Computed values

orthorhombic Ba2Si5N8 (Pmn21, #31)
functional: r2SCAN with the gap of HSE06, with independent particles
highest principal refractive index n_max (532 nm): 2.16